Li3CaMnN3 (space group R-3), Sb_{Ca} center, 1 in every 4 substituted / DFT (PBE) / unit-cell parameter a 5.754 Å / length of lattice vector c 18.59 Å / doped-site bond distance d_avg, averaged over the 6 nearest neighbours 2.504 Å / ΔV_atom/V_atom 1.624 %